{"compound": "4H-SiC", "system": "platinum substitutional on silicon (PtSi), 4H polytype, charge -2, spin 1, on the hexagonal site of Si, about C3v symmetry, nucleus: C with 4 Si at 1.87 to 1.91 Å, 4.8 Å from the atom with the most spin, mean of 3 alike", "method": "HSE06", "remark": "the ground state is unsure", "A_iso(¹³C) [MHz]": 2.34, "¹³C anisotropic hyperfine parameter b (A∥ = a + 2b) [MHz]": 0.45, "spin-up minus spin-down electron count in the atom's Voronoi cell [electrons]": 0.007, "p-projected spin magnetization within the atom's PAW sphere [electrons]": 0.003}
{"compound": "C", "space_group": "Fd-3m", "system": "substitutional sulfur impurity paired with a substitutional magnesium impurity (SC–MgC), charge +1, spin 1/2, about C3v symmetry, nucleus: C with 4 C at 1.47 to 1.57 Å, 1.47 Å from the atom with the most spin, mean of 6 alike", "method": "DD-PBE0 on HSE06 geometries", "A_iso(¹³C) [MHz]": -7.57, "¹³C anisotropic hyperfine parameter b (A∥ = a + 2b) [MHz]": 0.57, "spin-up minus spin-down electron count in the atom's Voronoi cell [electrons]": -0.001}